A slab cut parallel to the (001) plane of scandium arsenide (about 14 Å thick, with Ti for the outermost Sc) was studied in N12-SX, where its computed band gap equals 0.0 eV.
triclinic Al2SnI4Br2 [P1, No. 1] was studied in GW (G0W0@PBEsol), where its computed band gap equals 3.5 eV.
A slab cut parallel to the (100) plane of LaAg2Zn2 (about 8 Å thick (on the ordered crystal's own axes), with Cu for the outermost Ag) was studied in HISS, where its computed band gap equals 0.0 eV.
Within TASK, tetragonal In2AsBi [I-42d, No. 122] is found to have a computed band gap of 0.0 eV.
Within HSE12s, a slab cut parallel to the (110) plane of Ca4Al2N (about 8 Å thick (on the ordered crystal's own axes), with Ba for the outermost Ca) is found to have a computed band gap of 0.0 eV.
Within HSE06, triclinic Pd2Cd [P-1, No. 2] is found to have a computed band gap of 0.0 eV.
Within HISS, a (100)-oriented surface of tetragonal Zr2AuGe2 [P4/mbm, No. 127] (3.4 Å film) is found to have a computed band gap of 0.0 eV.
monoclinic Sc4Pd2HgIn [C2/m, No. 12] was studied in LDA (VWN), where its computed band gap equals 0.0 eV.
Within r²SCAN, a (100)-oriented surface of tetragonal BeAg2SnSe4 [I-4, No. 82] (5.9 Å film) is found to have a computed band gap of 0.2 eV.
The (100) surface of CrB-type VB [Cmcm] (9.0 Å film) was studied in SCAN+rVV10, where its computed band gap equals 0.0 eV. When bulk VB (Cmcm) is measured, the band gap is 0 eV (metallic, no gap).
The (100) surface of Ta2Co [I4/mcm] (12.1 Å film) was studied in r²SCAN, where its computed band gap equals 0.0 eV. Experiment gives bulk Ta2Co (C16, I4/mcm) a band gap of 0 eV (a metal, no gap).
Within HSE06, a (100)-oriented surface of tetragonal Mg2ScZn [I4/mmm, No. 139] (4.5 Å film) is found to have a computed band gap of 0.0 eV.
Within HSE06, a (110)-oriented surface of tetragonal WMo2Co2 [I4mm, No. 107] (4.4 Å film) is found to have a computed band gap of 0.0 eV.
monoclinic Ti3Co4Ag [C2/m, No. 12] was studied in HSE06, where its computed band gap equals 0.0 eV.
Within HSE06, monoclinic ordered In0.6Ga0.4Sb0.2As0.8 [Cm, No. 8] is found to have a computed band gap of 0.2 eV.
Within HSE06, a (10-10)-oriented surface of hexagonal Ru4Pt [P63/mmc, No. 194] (7.0 Å film) is found to have a computed band gap of 0.0 eV.
Within HSE06, monoclinic ordered Pb2SnSTe0.5Se1.5 [Cm, No. 8] is found to have a computed band gap of 0.6 eV.
Within MS0, tetragonal ScTiO [P4/nmm, No. 129] is found to have a computed band gap of 0.0 eV.
Within LDA, orthorhombic SrTaNO2 [Pmc21, No. 26] is found to have a computed band gap of 1.1 eV. Experimentally, SrTaNO2 (I4/mcm) has an optical gap of 2.1 eV (powder, diffuse reflectance onset).
Within PBEsol+DMFT, a (0001)-oriented surface of hexagonal Mg2RuIn [P63/mmc, No. 194] (4.2 Å film) is found to have a computed band gap of 0.0 eV.
Within HSEsol, Ru2Co3Ni [P3m1] is found to have a computed band gap of 0.0 eV.
The (110) surface of TiRu2Ni3Al4 [P4mm] (8.4 Å film) was studied in HSE12s, where its computed band gap equals 0.0 eV.
A (010)-oriented surface of monoclinic B4NP2As [Cm, No. 8] (6.1 Å film) was studied in HSE06, where its computed band gap equals 2.0 eV.
A (100)-oriented surface of tetragonal Ti6C2N [P42/mnm, No. 136] (9.9 Å film) was studied in HISS, where its computed band gap equals 0.0 eV.